Calculated properties

We ran r2SCAN+rVV10 on tricarbonyl(2,3-dimethylbutadiene)ruthenium adsorbed on bare Co(0001) (0.84 nm² cell) and found that its shortest C–Co distance between the molecule and the surface (C in the molecule, Co in the surface) is 1.86 Å, its shortest Ru–Co distance between the molecule and the surface (Ru in the molecule, Co in the surface) is 2.58 Å, its shortest O–Co distance between the molecule and the surface (O in the molecule, Co in the surface) is 2.15 Å, its maximum Ru-C bond elongation upon adsorption is 13 % and its total Bader charge of the adsorbed molecule is -1.45 e.